{"compound": "amorphous InGaZnO4 (a-InGaZnO4)", "system": "O atom (bonded to 2 Ga and 1 Zn at 1.83 to 2.15 Å), quenched, defect-free, sample ID 2", "method": "r2SCAN with semicore states", "remark": "such values missed their lab check; a learned potential made the glass; the sign means little, as η is near 1", "electric quadrupole coupling constant C_Q of the O-17 nucleus [MHz]": 4.18}